DFT results

With r²SCAN, we obtain for TiNb (Pmm2, #25) (remark: doubtful: it includes the strain energy of another functional's geometry) an E_form of 0.13 eV atom⁻¹.
Calculations on HfZrTi2O8 (Pmmm, #47) with PBE yield an E_form of -3.16 eV atom⁻¹.
With PBE, we obtain for LiBiHf2O6 (I-42m, #121) (remark: doubtful: it includes the strain energy of another functional's geometry) an E_form of -2.61 eV atom⁻¹.
With LDA, we obtain for MoSeTe (P-6m2, #187) an E_form of -0.48 eV atom⁻¹.
Calculations on Hf3ZrC4 (P4/mmm, #123) with r2SCAN+SOC (remark: doubtful: it includes the strain energy of another functional's geometry) yield an E_form of -1.12 eV atom⁻¹.
Calculations on PdAg (Pm, #6) with MACE-MPA-0 (machine-learned potential) yield an E_form of -0.05 eV atom⁻¹.
With r²SCAN, we obtain for La4Se3S (Pm-3m) an E_form of -2.30 eV atom⁻¹.
With LDA, we obtain for Cs3BiCl6 (Fm-3m, #225) an E_form of -1.73 eV atom⁻¹.
Calculations on CsZn4As3 (P4/mmm, #123) with SCAN (remark: doubtful: it includes the strain energy of another functional's geometry) yield an E_form of -0.35 eV atom⁻¹.
Calculations on NiAl (Amm2, #38) (Amm2 symmetry before relaxation) with PBE yield an E_form of -0.47 eV atom⁻¹. As measured, NiAl (Pm-3m) has a formation enthalpy of -118.5 kJ/mol, or -0.6141 eV/atom (298 K).
Calculations on PtRuNi2Si4 (Pm, #6) with PBE (remark: doubtful: it includes the strain energy of another functional's geometry) yield an E_form of -0.57 eV atom⁻¹.
With LDA, we obtain for Ba2LaRuO6 (P-1, #2) (remark: doubtful: it includes the strain energy of another functional's geometry) an E_form of -2.76 eV atom⁻¹.